| Formula | Symmetry | System | Functional | Remark | Vacuum work function [eV] |
|---|---|---|---|---|---|
| UIr₂Si₂ | No. 129 | (100) surface plane, 4.1-Å-thick slab | hybrid DFT (HSE06) | not the ground state; doubtful | 3.71 |
| Mg₃PtGa₃Ge₂ | No. 189 | (101̄0) surface plane, 5.8-Å-thick slab | DFT-PBEsol | doubtful | 4.20 |
| Pd₂CuIn₄ | No. 166 | (101̄1) surface plane, 10.9-Å-thick slab | r²SCAN+SOC | - | 4.00 |
| Mg₈LaSb₆ | No. 148 | (101̄1) surface plane, 13.3-Å-thick slab | WC | - | 3.67 |
| MgZr₃Pt₂PdAl₂ | No. 38 | (010) surface plane, 12.4-Å-thick slab | DFT-PBEsol | - | 3.97 |
| ScZr₄N₅ | No. 87 | (110) surface plane, 15.2-Å-thick slab | DFT (r2SCAN) | - | 2.18 |
| NiHfAs₂ | - | slab model of the (100) surface, with a thickness of about 10 Å, orientation given in the ordered crystal's own axes | MS-B86bl | - | 4.29 |
| NbPtGe | No. 187 | (112̄0) surface plane, 12.9-Å-thick slab | MS-PBEl | - | 4.56 |
| Co2Pt2NiAl | - | (110) film, about 8 Å thick | DFT (r2SCAN) | - | 4.92 |
| YSc2Ir3 | P4/mmm | (110) surface, 4.6 Å film | DFT-PBEsol | - | 3.88 |
| TiNbAlN | No. 187 | (112̄0) surface plane, 6.0-Å-thick slab | DFT (r2SCAN) | - | 3.45 |
| PdCu3 | - | (100) film, about 7 Å thick, with Cd for the outermost Cu | DFT-PBEsol | - | 4.06 |
| Ti₃Ir₂NiInAl₂ | No. 38 | (010) surface plane, 18.7-Å-thick slab | DFT-PBEsol | - | 4.39 |
| Nb₄GaGe | No. 124 | (101) surface plane, 6.0-Å-thick slab | vdW-DF2 | - | 4.22 |
| Sc₃NiZn₂ | No. 123 | (101) surface plane, 12.3-Å-thick slab | hybrid DFT (HSE06) | - | 3.15 |
| Mg₂TiAu₃ | No. 123 | (110) surface plane, 8.9-Å-thick slab | hybrid DFT (HSE06) | - | 4.02 |